Within HSE06, S on the Te site (S_{Te}) in La5InTe4 (space group I4/m, No. 87) (1 out of 16) (remark: doubtful: it includes the strain energy of another functional's geometry) is found to have a substitution energy of -0.60 eV. Within r²SCAN, Co3Pd2Ni3 (space group Pmmm, No. 47) is found to have a volume of 11.9 Å³ per atom. Within PBEsol, the (100) Tl2MnSiSe4 surface (space group I-42m, No. 121) (film thickness 4.0 Å) (remark: not the ground state) is found to have a surface energy of 0.24 J/m². A neutral Hf-on-Ni antisite defect (Hf_{Ni}) in Hf4NiAl (space group I422, No. 97) (simulation box of 24 atoms) was studied in r²SCAN, where its density of states within about 0.4 eV of the Fermi level equals 0.944 states/eV per atom. Within LAK, a neutral vacancy on the S sublattice (V_{S}) (site 3 of 3) in Pb4SnS5 (space group C2/m, No. 12) (30-atom cell, μi = μi(pure element)) (remark: doubtful: it includes the strain energy of another functional's geometry) is found to have a formation energy of 2.28 eV. TiPdGe (space group P-62m, No. 189) was studied in HSE06 (remark: doubtful: the average over energy may be far from the value at the Fermi level itself, and can even change the other way), where its density of states within about 0.4 eV of the Fermi level equals 0.350 states/eV per atom. Ta4NbSe4 (space group I4/m, No. 87) was studied in PET-MAD-S 1.6 (machine-learned potential), where its bulk modulus equals 127 GPa. A neutral vacancy on the Al sublattice (V_{Al}) (site 1 of 2) in Al4GeSiO10 (space group Amm2, No. 38) (simulation box of 48 atoms) was studied in HSE06 (remark: doubtful), where its calculated widest gap near the Fermi level equals 3.591 eV, its calculated gap between filled and empty levels equals 1.208 eV, its net spin moment of the cell equals 1 μB and its largest spin moment on one atom equals 0.686 μB. Within LDA, the (010) Cs2PdS2 surface (space group Immm, No. 71) (film thickness 18.4 Å) is found to have an electron affinity of 3.16 eV. Ga substituting for Pt in fluorite-type PtSn2 (space group Fm-3m) (1 in 8) was studied in r2SCAN+SOC (remark: doubtful), where its substitution energy equals 2.23 eV. Within HSE06, Sr3Sn2O7 (space group Cmcm, No. 63) is found to have a calculated widest gap near the Fermi level of 4.093 eV and a calculated gap between filled and empty levels of 4.093 eV. Within HSE06, a (100) film of ScNi2B2C (about 8 Å thick (on the ordered crystal's own axes), with Cu for the outermost Ni) is found to have a density of states within about 0.2 eV of the Fermi level of 0.291 states/eV per atom, a spin polarisation near the Fermi level of 1.60 % and a largest spin moment on one atom of 0.201 μB. The (010) surface of AuGaSe2 (space group Pna21) (12.8 Å film) was studied in LDA, where its calculated band gap equals 1.49 eV. Within HSE06, Lu3ScC3 (space group Cc) is found to have a volume of 15.3 Å³ per atom. Within r²SCAN, Al on the vanadium site (Al_{V}) in HfV2O6 (space group C2/m, No. 12) (1 out of 6) is found to have a net spin moment of the cell of 4 μB and a largest spin moment on one atom of 0.772 μB. Within HSE06+D3(BJ), 1T-PtSe2 (remark: doubtful: it relaxed to a cell whose proportions differ from the given one's by over 8%) is found to have a density of states within about 0.4 eV of the Fermi level of 0.194 states/eV per atom. Within PBEsol, Bi on the Ni site (Bi_{Ni}) in B20 NiSi (space group P213, No. 198) (1 out of 16) (remark: doubtful: the average over energy may be far from the value at the Fermi level itself, and can even change the other way) is found to have a density of states within about 0.4 eV of the Fermi level of 0.392 states/eV per atom. Al3In2As2Sb3 (space group Cm, No. 8) was studied in LDA (remark: doubtful: it includes the strain energy of another functional's geometry), where its formation energy equals -0.21 eV per atom. Within HSE06, a neutral Ga interstitial in La2PtZn3Ga4 (space group P-4m2) (30-atom cell, from the pure elements) (remark: doubtful: it includes the strain energy of another functional's geometry) is found to have a formation energy of 1.55 eV. A (10-10) slab of Rb2AgRhCl6 (thickness ≈ 12 Å, indices referred to the ordered cell, Na substituted for the outermost Rb) was studied in PBEsol, where its mean distance to the nearest neighbour equals 2.494 Å, its height between the outermost atoms equals 9.595 Å and its distance from a replaced site to the nearest atom of the rest of the film equals 2.750 Å. Within PBEsol, In on the vanadium site (In_{V}) in ScVO4 (space group C2/c, No. 15) (1 out of 4) (remark: doubtful: two programs disagree under PBEsol) is found to have a substitution energy of 7.23 eV. ZrTi3Fe2As3 (space group Amm2) was studied in PBEsol, where its volume equals 14.6 Å³ per atom. YLu2Sc3Pd6 (space group Immm, No. 71) was studied in PET-OMAD-S (machine-learned potential), where its transverse speed of sound in a polycrystal equals 1.809 km/s and its elastic Debye temperature equals 228.8 K. the (11-20) Hf3Ti2In3 surface (space group P63/mcm, No. 193) (film thickness 8.2 Å) was studied in PBEsol, where its density of states within about 0.2 eV of the Fermi level equals 1.467 states/eV per atom. Within r2SCAN+D3(BJ), a sheet of Sn3Ge2S2Se8 (space group Cm) (1 layer) is found to have a formation energy of -0.26 eV per atom. Within r²SCAN, Mn substituting for Au in Au2AgAlTe4 (space group I-42m) (1 in 8) is found to have a density of states within about 0.4 eV of the Fermi level of 0.501 states/eV per atom, a spin polarisation near the Fermi level of 5.20 %, a net spin moment of the cell of 4.197 μB and a largest spin moment on one atom of 4.407 μB. the (11-20) Ti6GaN surface (space group R-3, No. 148) (film thickness 3.8 Å) was studied in r²SCAN, where its surface energy equals 2.23 J/m². Within SevenNet-l3i5 (machine-learned potential), a neutral vacancy on the Li sublattice (V_{Li}) (4-fold site) in Cs2Li2TiO4 (space group P-1, No. 2) (36-atom cell, μi = μi(pure element)) is found to have a formation energy of 3.14 eV. Within optPBE-vdW, Hf2GeSb (space group P63/mmc, No. 194) is found to have a density of states within about 0.4 eV of the Fermi level of 0.473 states/eV per atom. Y4Pt6ZnPdCd4 (space group Cm, No. 8) was studied in r²SCAN, where its volume equals 20.1 Å³ per atom. Within HSE06, Co substituting for Ge in alpha-cristobalite GeO2 (space group P41212) (1 in 8) is found to have a substitution energy of 3.28 eV. Within HSE06, PdPt5Cu4 (space group P2/m, No. 10) is found to have a volume of 14.0 Å³ per atom.